{"formula": "orthorhombic MgRh4Ga3", "sg": "Pmmm", "xc": "r²SCAN", "average Bader volume per Mg atom [Å^3]": 4.9, "average Bader volume per Rh atom [Å^3]": 17.8, "average Bader volume per Ga atom [Å^3]": 11.1}
{"formula": "beta-niobium monohydride", "xc": "r²SCAN", "R(450 nm) [%]": 50, "R(550 nm) [%]": 53, "R(633 nm) [%]": 55, "R(650 nm) [%]": 56}
{"formula": "RbMoO3(IO3)", "sg": "Pna21", "xc": "r²SCAN", "44 component of the elastic stiffness tensor in Voigt notation [GPa]": 21.9, "55 component of the elastic stiffness tensor in Voigt notation [GPa]": 16.0, "66 component of the elastic stiffness tensor in Voigt notation [GPa]": 10.8}
{"formula": "monoclinic C6H14Cl2Na2O9S2", "sg": "C2/c", "xc": "r2SCAN+rVV10", "per-atom electron population of the occupied H(1s) states": 0.6, "occupied H 1s band centre relative to the VBM [eV]": -5.20, "per-atom electron population of the occupied C(2p) states": 2.9, "occupied C 2p band centre relative to the VBM [eV]": -4.65, "per-atom electron population of the occupied O(2p) states": 4.9, "occupied O 2p band centre relative to the VBM [eV]": -2.58}